First-principles data

Q: What does the study of adsorption in the RPA (on RPBE's orbitals and r²SCAN's structures) give for PdNiSi$_{2}$ (110) [Pmc2$_{1}$, orthorhombic] (sites: 1)?
A: The RPA adsorption energy of H$_{2}$O is -0.44 eV, the RPA adsorption energy of NH$_{3}$ is -0.97 eV and the random-phase approximation (RPA) relative adsorption energy ΔE$_{ad}$(H$_{2}$O) − ΔE$_{ad}$(NH$_{3}$) is 0.53 eV.

Task: estimate the r²SCAN result for Zr$_{8}$C$_{4}$O$_{3}$ [R$\bar{3}$m, rhombohedral].
Answer: K$_{0}$ 196 GPa

Task: estimate the HSE06, as a correction to r²SCAN+rVV10 result for the (010) surface of ZnTiNb2O8 [C2/c] (against: Si).
Answer: HSE06 ionisation potential (IP) 8.20 eV and EA (HSE06) 3.70 eV

Task: estimate the r²SCAN result for ZnPdCa [Pnma, orthorhombic].
Answer: shear modulus 25 GPa and modulus of elasticity 67 GPa